DFT results

PBEsol run on Zn3Cd4MgS8 (space group No. 156), As_S (site 5 of 8), sublattice concentration 1/24 (remark: doubtful: the moment doesn't fit the electron count, so bands are partly filled on this k-mesh) finished: net μ_spin per cell = 0.749 μB, maximum local spin moment = 0.182 μB
r2SCAN run on AgNiSc2 (space group No. 123), Ag_Sc^×, 32-atom supercell finished: average outward movement of the atoms coordinating the defect site = 0.003 Å, maximum host-atom displacement = 0.328 Å
HSE12 run on CuPt3Co2 (space group No. 123), (101) surface plane, 5.2 Å thick layer finished: density of states N(E) averaged over approximately E_F ± 0.2 eV = 0.335 states/eV per atom, spin polarisation in the vicinity of the Fermi level = -0.57 %, maximum local spin moment = 2.523 μB
r²SCAN+rVV10 run on NiCoMnSe3 (space group No. 11), isolated sheet, number of layers: 1 (remark: doubtful) finished: formation enthalpy = -0.32 eV atom⁻¹
LDA run on Al3MnV12 (space group No. 47), Va_V^× (site 1 of 5), 32-atom supercell finished: density of states N(E) averaged over approximately E_F ± 0.4 eV = 1.237 states/eV per atom
HSE06 run on HgCd3Mg2S6 (space group No. 8), V_S^× (next to 3 Cd and 1 Mg), supercell size: 36 atoms, reference: pure elements finished: E_f = 3.02 eV
TASK run on Sn2NiF6 (space group P-3), sheet, 2 layers finished: net magnetization = 0.22 μ_B/atom
r2SCAN run on AuBa2N2 (space group No. 2) finished: density of states N(E) averaged over approximately E_F ± 0.4 eV = 0.511 states/eV per atom
HSE06 run on BiYSe (space group No. 129), (100) surface plane, 10.6 Å thick layer finished: computed bandgap energy = 0.00 eV
r²SCAN+D3(BJ) run on VSe5 (space group No. 63) (remark: doubtful: the k-mesh, or the interpolation on it, may be too coarse) finished: density of states N(E) averaged over approximately E_F ± 0.4 eV = 0.158 states/eV per atom
LDA run on ZnV4C2S (space group No. 187), (11-20) surface plane, 6.0 Å thick layer finished: density of states N(E) averaged over approximately E_F ± 0.2 eV = 0.893 states/eV per atom
r2SCAN run on Cu6Ag (space group No. 71), (010) surface plane, 7.0 Å thick layer finished: γ_surf = 1.59 J m-2